Calculated properties

| formula | system | functional | remark | log10 of the reaction probability per collision from the gas (300 °C) |
|---|---|---|---|---|
| MoO$_2$Cl$_2$(ads) → MoO$_2$Cl(ads) + Cl(ads) on Mo(110) at a Si precoverage of 10.7 nm⁻² | cell cross-section 1.12 nm^2 | harmonic transition-state theory on r²SCAN+rVV10//rev-vdW-DF2 | the same calculation in rev-vdW-DF2 missed its lab check on clean surfaces' barriers; may be too fast, as any rise to the separated fragments isn't counted | 0.0 |